Calculated properties

yttrium and hydrogen co-doped monoclinic ZrO₂ (P21/c) with cation-site and anion-site dopant fractions of 6.25% and 3.12% respectively, stress-free, one quasi-random Zr30Y2O62H2 cell; HSE06 on r²SCAN+rVV10 geometries (remark: not checked against measurements); energy relative to the polar Pca21 phase: -57.3 meV per formula unit
P21/c monoclinic phase of Hf₀.₇₅Zr₀.₂₅O₂ with Mg dopants at 6.25% of cation sites and charge-neutralizing O vacancies at 3.12% of sites, stress-free, one quasi-random Hf23Zr7Mg2O62 cell; DFT (LDA) (remark: not checked against measurements); energy relative to the polar Pca21 phase: -48.1 meV per formula unit